DFT results

Vacancy-assisted Os migration in Ti2CN in #141 (alloy with ordered site occupancy, diffusing atom at a Ti lattice site, forming a pair with a missing Ti atom) was studied in optB86b-vdW on r2SCAN geometries (remark: the same calculation in r2SCAN missed its lab check; diffusion in real samples may be far faster), where its activation energy for diffusion including the vacancy formation energy relative to bulk titanium equals 9.64 eV.